{"formula": "DyGa3Te4", "sg": "P2/m", "xc": "r²SCAN", "formation energy [eV atom⁻¹]": -0.72}
{"formula": "AgCuI2", "sg": "P3m1", "xc": "r²SCAN+D4", "formation energy [eV atom⁻¹]": -0.17}
{"formula": "LuAuSn", "sg": "P-6m2", "case": "spin-unpolarized", "xc": "r²SCAN+rVV10", "formation energy [eV atom⁻¹]": -0.77}
{"formula": "LaRuGe", "sg": "P4/nmm", "xc": "r²SCAN+rVV10", "formation energy [eV atom⁻¹]": -0.74}
{"formula": "SbAsSe3", "sg": "P2_1/c", "xc": "r²SCAN+rVV10", "formation energy [eV atom⁻¹]": -0.20}
{"formula": "BaCu2SeS", "sg": "I4mm", "xc": "r²SCAN+rVV10", "formation energy [eV atom⁻¹]": -1.08}
{"formula": "CsNaMg(CO3)2", "sg": "R-3", "xc": "HSE06+D3", "formation energy [eV atom⁻¹]": -1.98}
{"formula": "LiBaBi", "sg": "P6_3/mmc", "xc": "HSE06+D3", "formation energy [eV atom⁻¹]": -1.05}
{"formula": "CaGeSi3O9", "sg": "P-6c2", "xc": "r²SCAN", "formation energy [eV atom⁻¹]": -2.81}
{"formula": "Bi2NF3", "sg": "P-4m2", "xc": "r²SCAN+rVV10", "formation energy [eV atom⁻¹]": -1.49}
{"formula": "CsCl-type thallous iodide", "xc": "r²SCAN+rVV10", "formation energy [eV atom⁻¹]": -0.71, "observed": "TlI (Cmcm): formation enthalpy = -123.8 kJ/mol (298 K)"}
{"formula": "CdBeF4", "sg": "I41/amd", "xc": "r²SCAN", "formation energy [eV atom⁻¹]": -3.00}